Simulation summary

La₅InSn₃ (No. 193) was studied in DFT-r2SCAN, where its ρλ figure of merit along the worst transport axis equals 55.6 ×10⁻¹⁶ Ω m² and its degree of spin polarization of the current equals 5 %.
Within DFT-r2SCAN, LaNi₅Ge₂ (No. 71) is found to have a bulk modulus K of 143 GPa.